{"formula": "orthorhombic NbGaO4", "sg": "Pnc2", "xc": "DFT-r2SCAN", "C11 [GPa]": 352, "C12 [GPa]": 166, "C13 [GPa]": 109, "C22 [GPa]": 347, "C23 [GPa]": 161, "C33 [GPa]": 268}
{"formula": "rhombohedral ZnBiO3", "sg": "R3", "xc": "DFT-r2SCAN", "C15 [GPa]": -20.1}
{"formula": "orthorhombic GeSe2", "sg": "Fdd2", "xc": "r2SCAN+rVV10 and r2SCAN", "C11 [GPa]": 46.0, "C12 [GPa]": 11.1, "C13 [GPa]": 16.3, "C22 [GPa]": 59.2, "C23 [GPa]": 7.9, "C33 [GPa]": 24.1}
{"formula": "tetragonal V2ScYO8", "sg": "I-4m2", "xc": "DFT-r2SCAN", "C11 [GPa]": 259, "C12 [GPa]": 64.1, "C13 [GPa]": 97.6, "C33 [GPa]": 322, "C44 [GPa]": 44.9, "C66 [GPa]": 24.6}